{"formula": "H:Si(001)-2×1", "case": "neutral N atom on Si's site, 2.36 nm² surface cell", "xc": "RPBE//r2SCAN+rVV10", "remark": "r2SCAN+rVV10 missed its lab check", "segregation energy from the ninth atomic layer to the top atomic layer, with that site's H gone to the gas as ½ H2 (negative if favourable) [eV]": -1.48}